DFT results

Compound & Symmetry & Case & Theory & Remark & Result \\
\hline
ZrSiO4 & I41/amd & W on Si's site & r2SCAN with HSE06 band edges & spin-orbit coupling matters here, and is left out; less sure for a partly filled d or f shell; the host's gap may be too narrow & (+1/+2) thermodynamic transition level above the valence band edge 3.43 eV; (+1/+2) thermodynamic transition level below the conduction band edge 3.02 eV; (0/+1) thermodynamic transition level above the valence band edge 4.36 eV; (0/+1) thermodynamic transition level below the conduction band edge 2.08 eV; (-1/0) thermodynamic transition level above the valence band edge 5.47 eV; (-1/0) thermodynamic transition level below the conduction band edge 0.97 eV \\
monoclinic ZrO₂ & - & nitrogen dopant on an oxygen site, at the O site with 3 Zr neighbors (average distance 2.09 Å), spin moment 0 μB in the +3 charge state and 1 μB in the +2 charge state, with the +3 charge state in a metastable structure & r²SCAN & one charge is never the lowest (negative U); a lower electronic state was found; the host itself traps this carrier about as well; this method missed its lab check & (+2/+3) thermodynamic transition level above the valence band edge 0.02 eV; (+2/+3) thermodynamic transition level below the conduction band edge 4.14 eV \\
monoclinic HfO2 & P21/c & Si on Hf's site next to Si on Hf's site, net spin 1 μB at charge +1 and 0 μB at charge 0 & r²SCAN & this method missed its lab check & (0/+1) thermodynamic transition level above the valence band edge 0.30 eV; (0/+1) thermodynamic transition level below the conduction band edge 4.28 eV \\
corundum (Al₂O₃) & - & complex formed by a carbon dopant on an oxygen site and a zirconium dopant on an aluminum site, minimum-energy configuration at every charge state & r²SCAN & not checked against measurements & (0/+1) thermodynamic transition level above the valence band edge 1.99 eV; d(ET − EV)/dp, +1/0 level 2 meV/GPa; pressure derivative of the (+1/0) level depth below the conduction-band minimum 48 meV/GPa \\
amorphous HfO₂ with one added In atom & - & mean over the most stable site of each cell & r2SCAN+rVV10 on r2SCAN geometries & not checked against measurements; a learned potential made the glass & (+1/+3) thermodynamic transition level above the valence band edge 2.47 eV \\
4H-SiC & - & complex formed by a chlorine dopant on a carbon site and an interstitial hydrogen atom, C(h) site, total magnetization 0 μ_B (q = 0) and 1 μ_B (q = -1) & r²SCAN & depends on the cell's size; this method missed its lab check & (-1/0) thermodynamic transition level above the valence band edge 2.53 eV; (-1/0) thermodynamic transition level below the conduction band edge 0.08 eV \\
GaN & - & complex formed by a phosphorus dopant on a nitrogen site and an interstitial fluorine atom, μ_tot(q = +1) = 0 μB, μ_tot(q = 0) = 1 μB & r²SCAN & one charge is never the lowest (negative U); this method missed its lab check & (0/+1) thermodynamic transition level above the valence band edge 1.04 eV; (0/+1) thermodynamic transition level below the conduction band edge 1.33 eV \\
hafnon (HfSiO₄) & - & selenium dopant on an oxygen site & r2SCAN with HSE06 band edges & an unsure finite-size correction; the host's gap may be too narrow & (+1/+4) thermodynamic transition level above the valence band edge 1.77 eV; (+1/+4) thermodynamic transition level below the conduction band edge 5.48 eV \\
beta-Ga2O3 & C2/m & N on O's site next to a vacancy of O, on the O site with 3 Ga neighbours at a mean 1.91 Å and the O site with 4 Ga neighbours at a mean 2.01 Å, net spin 1 μB at charge 0 and 0 μB at charge -1, in a metastable form at charge -1 & DD-r2SCAN & one charge is never the lowest (negative U) & (-1/0) thermodynamic transition level above the valence band edge 4.17 eV; (-1/0) thermodynamic transition level below the conduction band edge 1.37 eV \\
Si & - & complex formed by substitutional germanium and substitutional platinum, μ_tot(q = +2) = 0 μB, μ_tot(q = +1) = 1 μB & DD-r2SCAN & the pair isn't bound at some charges & (+1/+2) thermodynamic transition level above the valence band edge 0.08 eV; (+1/+2) thermodynamic transition level below the conduction band edge 1.07 eV \\
amorphous Al₃O₃N with one added Ca atom & - & mean over the most stable site of each cell & PBEsol on r2SCAN geometries & not checked against measurements; a learned potential made the glass; a charge between them is left out, as it didn't stay on the guest & (0/+2) thermodynamic transition level above the valence band edge 2.49 eV \\
Al replacing one Sn atom in isolated 1L puckered SnS & - & - & r2SCAN+rVV10 & such values missed their lab check & (0/+1) thermodynamic transition level above the valence band edge 1.19 eV; (0/+1) thermodynamic transition level below the conduction band edge 0.68 eV; (+1/0) charge transition level relative to the vacuum level -3.77 eV; (-1/0) thermodynamic transition level above the valence band edge 1.45 eV; (-1/0) thermodynamic transition level below the conduction band edge 0.42 eV; (0/-1) charge transition level relative to the vacuum level -3.50 eV \\
Sb substituting for Bi in free-standing monolayer BiOCl & - & - & r2SCAN+rVV10 & such values missed their lab check & (-2/0) thermodynamic transition level above the valence band edge 3.82 eV; (-2/0) thermodynamic transition level below the conduction band edge -0.63 eV; (0/-2) charge transition level relative to the vacuum level -3.89 eV; (0/+2) thermodynamic transition level above the valence band edge 0.61 eV; (0/+2) thermodynamic transition level below the conduction band edge 2.58 eV; (+2/0) charge transition level relative to the vacuum level -7.10 eV \\
rutile GeO2 & P42/mnm & interstitial Mn & DD-RSH-CAM & a lower state may be missing; less sure for a partly filled d or f shell; an unsure finite-size correction; a charge may not be stable; the host's gap may be too wide; this method missed its lab check & (+4/+5) thermodynamic transition level above the valence band edge 0.59 eV; (+4/+5) thermodynamic transition level below the conduction band edge 4.60 eV \\
rhombohedral YOF & R-3m & Pb on Y's site & DD-RSH-CAM & spin-orbit coupling matters here, and is left out; the host's gap may be too wide; this method missed its lab check & (-1/+1) thermodynamic transition level above the valence band edge 3.58 eV; (-1/+1) thermodynamic transition level below the conduction band edge 4.95 eV \\
zinc-blende GaP & F-43m & I on P's site & r2SCAN with HSE06 band edges & a charge may not be stable & (+1/+2) thermodynamic transition level above the valence band edge 1.68 eV; (+1/+2) thermodynamic transition level below the conduction band edge 0.58 eV; (0/+1) thermodynamic transition level above the valence band edge 1.75 eV; (0/+1) thermodynamic transition level below the conduction band edge 0.51 eV \\